Calculated properties

## Na5LaW4O16 (I41/a), point defect Hg_Na (6-fold site), 1 in 10
DFT-LDA results
cell spin magnetic moment: 0.996 μB
largest single-site spin moment (m_max): 0.385 μB

## Mo4Rh8Co3Ni (Cm)
MACE-MPA-0 (machine-learned potential) results
cell volume per atom: 14 Å³/atom

## Ni7GaAs2 (I4/mmm), (100) surface, 7.2 Å film
r²SCAN+rVV10 results
remark: doubtful: the cells may differ in a second way, such as a distortion that only some of them made, so their differences needn't come from the stated change
electron work function: 4.7 eV

## ScRhCu2 (I4/mmm)
DFT-LDA results
Debye temperature Θ_D from the average sound velocity: 411.3 K

## IrB (P4/nmm)
HSE06 hybrid DFT results
calculated band gap E_g: 0.0 eV

## Mg2PbSnS4 (P2/m), neutral point defect V_Mg (site 2 of 2), 32-atom cell, from the pure elements
r2SCAN meta-GGA results
formation energy E_f: 3.0 eV

## Cd2ZnS3 (Cm)
HSE06 hybrid DFT results
calculated widest DOS gap near the Fermi level E_F: 2.374 eV
calculated energy gap between occupied and unoccupied states: 2.374 eV

## LaPtAuGa2 (P4/nmm), (110) facet, 6.6 Å film
r2SCAN meta-GGA results
electron work function: 3.8 eV

## half-Heusler ZrNiGe
HSEsol+SOC results
calculated min. direct gap: 1.337 eV
m_h* (harmonic average over directions): 0.485 m_0

## CuNiO2 (P63/mmc)
HSE06 hybrid DFT results
largest single-site spin moment (m_max): 1.341 μB

## CsYCdBr6 (P312), (11-20) facet, 3.6 Å film
SOGGA results
EA: 2.8 eV

## Ta12OsRu3 (I4/mmm)
PET-OMat-S (machine-learned potential) results
cell volume per atom: 17 Å³/atom

## TaSn3S4Se4 (Pm), point defect Te_Se (site 1 of 3), 1 in 8
optB88-vdW results
remark: doubtful: it includes the strain energy of another functional's geometry
ΔE_sub: 0.4 eV

## AgTl3Te2 (P21/c), (010) facet, 11.1 Å film
r2SCAN meta-GGA results
calculated band gap E_g: 1.0 eV

## RbMg4Sb3 (R-3m), neutral point defect V_Rb, 32-atom cell, from the pure elements
PET-OMat-S (machine-learned potential) results
formation energy E_f: 2.0 eV

## Y6GaTe5 (C2/m)
r2SCAN meta-GGA results
DOS near E_F (about ±0.4 eV): 0.416 states/eV per atom

## KNaPdS2 (Cmc21)
PET-OMAD-S (machine-learned potential) results
formation energy per atom: -0.9 eV per atom

## ZrTaO4 (P21/c)
r2SCAN meta-GGA results
formation energy per atom: -3.2 eV per atom

## Ti2Co2Cu (P4/mbm), (101) facet, 10.5 Å film
HISS results
calculated band gap E_g: 0.0 eV

## CoNi3Al4 (C2/m), Cu substituting for Co, 1 in 4
HSE06 hybrid DFT results
DOS near E_F (about ±0.4 eV): 0.233 states/eV per atom
degree of spin polarisation around E_F: -1.43 %
cell spin magnetic moment: 5.118 μB
largest single-site spin moment (m_max): 1.513 μB

## TlCuS (P4/nmm), point defect Pd_Cu, 1 in 8
HSE06 hybrid DFT results
remark: doubtful: it includes the strain energy of another functional's geometry
ΔE_sub: 0.5 eV

## SnSi5C6 (P-4m2), neutral point defect V_Sn, 48-atom cell, from the pure elements
DFT (PBEsol) results
formation energy E_f: 4.7 eV

## Sc2Se2Te (Immm)
r2SCAN meta-GGA results
cell volume per atom: 27 Å³/atom

## LiBaOH (P4/nmm), point defect Na_Li, 1 in 8
r2SCAN meta-GGA results
unit cell dimension a: 3.915 Å
lattice constant c: 7.762 Å
average distance from the dopant site to its 5 nearest neighbors: 2.194 Å
change in average atomic volume: 1.893 %